DFT results

compound, symmetry, case, measured, theory, remark, result
TaNbAl6, C2/m, "neutral Nb-on-Al antisite (next to 8 Al, 3 Nb and 1 Ta), 24-atom cell, from the pure elements", -, MS2, doubtful: it includes the strain energy of another functional's geometry, ΔEf 1.78 eV
tetragonal In₂GaAs₃, I4̄m2, "neutral gallium vacancy defect, 30-atom simulation cell", -, LDA, -, mean radial displacement of the defect's first coordination shell (positive outward) -0.284 angstrom; largest displacement magnitude among host-lattice atoms 0.295 angstrom
tetragonal Ba₄HfZrPb₂O₁₂, I4/mmm, -, -, HSE06, -, calculated energy gap 1.51 eV
rocksalt aluminum nitride, -, "(110) face, film thickness 7.2 Å", "AlN (wurtzite, P63mc): electron affinity = 1.9 eV (298 K)", PBE+D3(BJ), -, conduction band minimum below the vacuum level 3.70 eV
rhombohedral BiSbSe₃, R3m, -, -, PET-OMat-S+D3(BJ) (machine-learned potential), -, lowest ω_opt(Γ) (< 0 if imaginary) 47.71 1/cm
trigonal GeSSe, P3m1, "nanosheet, 3-layer-thick film", -, r²SCAN+D3(BJ), -, calculated energy gap 0.00 eV
Y2O3, R-3c, "(0001) surface, 10.1 Å film", Y2O3 (Ia-3): electron affinity = 1.84 eV, PW91, -, conduction band minimum below the vacuum level 1.38 eV
trigonal In₂GaP₂Bi, P3m1, "germanium at the bismuth position, 1/4 substitution", -, vdW-DF-cx, -, mean density of states in a window of roughly ±0.4 eV centred on EF 0.111 states/eV per atom
orthorhombic ZrVSi₄, F222, -, -, PBE, -, V/N 14.8 Å³/atom
monoclinic ordered TiGe₀.₅Si₁.₅, C2, -, -, optB88-vdW, -, mean density of states in a window of roughly ±0.4 eV centred on EF 0.356 states/eV per atom
gamma-gallium selenide, -, "neutral selenium-on-gallium antisite (site 2 of 2), in the selenium-rich limit, using a cell of 28 atoms", -, LDA, doubtful: it includes the strain energy of another functional's geometry, ΔEf 1.61 eV
rock-salt SrO, Fm-3m, "(110) surface, 7.2 Å film", "bulk SrO (NaCl structure, Fm-3m): smallest direct gap = 5.79 eV (2 K, at X)", r2SCAN, -, calculated minimum direct band gap 2.319 eV